Formula; Space group; System; Method; Remark; Electron effective mass m* [m_e]
Cd₃MgSeTe₃; P3m1; -; PBEsol+D3(BJ); -; 0.09
CuYS₂; R3̄m; -; DFT-PBEsol; -; 0.63
KHTeO₃; P1̄; -; DFT-PBEsol; -; 0.99
ZrPtSn2S8; C2/m; -; TM; -; 0.41
silver indium selenide (AgInSe₂); P4₂/m; uniaxial [100] strain of +0.5%; DFT-r2SCAN; -; 0.41
COSe; R3m; lattice parameters set to COS values; rVV10; doubtful; 1.18
Be₂Ge₂P₃Sb; C2; -; DFT (LDA); doubtful: the gap is so narrow that the bands may be inverted; 0.31
MnMg₄STe₄; I4̄; -; LAK; doubtful; 0.84
C6H12Se2; P-1; -; r²SCAN+D3(BJ); -; 2.63
carbon dioxide (CO₂); Pa3̄; under an applied pressure of 1.5 GPa; r²SCAN+D3(BJ); -; 0.72
Cu₃YLa₂O₆; C2/m; (001) plane strained biaxially by +3%, remaining dimensions unchanged; DFT-PBEsol; doubtful; 0.78
ReLaRb₂N₄; I4̄; lattice parameters set to K₂LaReN₄ values; DFT-r2SCAN; -; 0.74
PoBiBr; P3m1; -; MS1; -; 0.13
Ba2ZnS3; Pnma; -0.8% biaxial strain in the (001) plane; optB88-vdW; -; 0.54
Al₄InAsPSb₃; P1; P1 ordering, 80% unlike pairs; DFT-r2SCAN; -; 0.31
zinc iodide (ZnI₂); -; sheet; MS2; -; 0.39